DFT results

| Formula | Case | Functional | Remark | Result |
|---|---|---|---|---|
| amorphous 1:1:4 indium-gallium-zinc oxide | Zn atom (bonded to 4 O at 1.85 to 2.25 Å), quenched structure 2, no defects | LAK on r²SCAN geometries | such values missed their lab check; a learned potential made the glass | ⁶⁷Zn quadrupolar coupling constant C_Q 35.0 MHz |
| low-density a-InGaZnO4 (ρ = 5.53 g/cm³) | Zn atom (bonded to 4 O; 2.78 Å from the defect) at an O vacancy (charge +2; the missing O was bonded to 1 In and 3 Zn; nearest metals Zn at 2.1 Å, In at 2.2 Å, Zn at 2.7 Å, Zn at 2.8 Å and Ga at 3.3 Å) | r²SCAN | such values missed their lab check; a learned potential made the glass | ⁶⁷Zn quadrupolar coupling constant C_Q 17.9 MHz; electric-field-gradient (EFG) asymmetry η 0.36 |
| amorphous Ga-Zn oxide (Ga:Zn = 1:2) | Zn atom (bonded to 4 O at 1.93 to 2.04 Å), defect-free, quenched sample 2 | HSE06 on r²SCAN geometries | such values missed their lab check; a learned potential made the glass | ⁶⁷Zn quadrupolar coupling constant C_Q -11.1 MHz |
| amorphous 2:1:3 indium-gallium-zinc oxide | Zn atom (bonded to 4 O; 3.91 Å from the defect) at interstitial H (charge -1; as a hydroxyl; nearest metals Ga at 2.4 Å, Zn at 2.5 Å, Zn at 2.5 Å, In at 2.5 Å and Zn at 2.6 Å) | HSE06 on r²SCAN geometries | such values missed their lab check; a learned potential made the glass; it may ionize in a larger cell; metals trap two of the electrons, and in HSE06 such forms are almost never as stable as charge +1; includes a lasting rearrangement of the glass | ⁶⁷Zn quadrupolar coupling constant C_Q 17.3 MHz |
| amorphous 1:3:2 indium-gallium-zinc oxide | Zn atom (bonded to 4 O; 2.82 Å from the defect) at interstitial H (charge +1; as a hydroxyl; nearest metals Zn at 2.4 Å, Zn at 2.5 Å, In at 2.6 Å, Ga at 2.6 Å and In at 2.7 Å) | LAK on r²SCAN geometries | such values missed their lab check; a learned potential made the glass | ⁶⁷Zn quadrupolar coupling constant C_Q 23.5 MHz |
| amorphous 1:1:2 indium-gallium-zinc oxide | Zn atom (bonded to 4 O at 1.94 to 2.02 Å) (the lower in coupling of 2 such), quenched structure 1, no defects | LAK on r²SCAN geometries | such values missed their lab check; a learned potential made the glass | ⁶⁷Zn quadrupolar coupling constant C_Q -11.0 MHz |
| indium zinc oxide (amorphous, 1 In per 1 Zn) | Zn atom (bonded to 4 O at 1.94 to 2.04 Å), quenched structure 4, no defects | r²SCAN | such values missed their lab check; a learned potential made the glass | ⁶⁷Zn quadrupolar coupling constant C_Q 15.6 MHz; electric-field-gradient (EFG) asymmetry η 0.83 |
| amorphous In-Ga-Zn oxide (In:Ga:Zn = 1:3:6) | Zn atom (bonded to 4 O; to 5 O without the defect; 2.53 Å from the defect) at an O vacancy (charge 0; the missing O was bonded to 2 Ga and 2 Zn; nearest metals Ga at 1.4 Å, Ga at 1.6 Å, Zn at 2.1 Å, Zn at 2.5 Å and Zn at 3.3 Å) | HSE06 on r²SCAN geometries | such values missed their lab check; a learned potential made the glass | ⁶⁷Zn quadrupolar coupling constant C_Q 39.3 MHz |
| indium zinc oxide (amorphous, 2 In per 1 Zn) | Zn atom (bonded to 4 O at 1.95 to 2.05 Å) (the lower in coupling of 2 such), quenched structure 1, no defects | r²SCAN | such values missed their lab check; a learned potential made the glass | ⁶⁷Zn quadrupolar coupling constant C_Q 17.0 MHz; electric-field-gradient (EFG) asymmetry η 0.77 |
| amorphous 5:1:6 indium-gallium-zinc oxide | Zn atom (bonded to 4 O; 2.37 Å from the defect) at an O vacancy holding one H (charge +1; as H on metal; the missing O was bonded to 1 In and 3 Zn; nearest metals Zn at 1.8 Å, In at 2.1 Å, Zn at 2.4 Å, Zn at 2.4 Å and In at 3.6 Å) | r²SCAN | such values missed their lab check; a learned potential made the glass | ⁶⁷Zn quadrupolar coupling constant C_Q 26.6 MHz; electric-field-gradient (EFG) asymmetry η 0.21 |
| amorphous 2:1:1 indium-gallium-zinc oxide | Zn atom (bonded to 4 O; 3.80 Å from the defect) at interstitial H (charge -1; as H on metal; nearest metals Zn at 1.7 Å, In at 2.0 Å, Ga at 2.7 Å, In at 3.2 Å and In at 3.3 Å) | r²SCAN | such values missed their lab check; a learned potential made the glass; usually not the lowest form at this charge | ⁶⁷Zn quadrupolar coupling constant C_Q 17.2 MHz; electric-field-gradient (EFG) asymmetry η 0.75 |
| indium zinc oxide (amorphous, 1 In per 3 Zn) | Zn atom (bonded to 5 O at 2.04 to 2.17 Å), quenched structure 3, no defects | HSE06 on r²SCAN geometries | such values missed their lab check; a learned potential made the glass | ⁶⁷Zn quadrupolar coupling constant C_Q 15.2 MHz |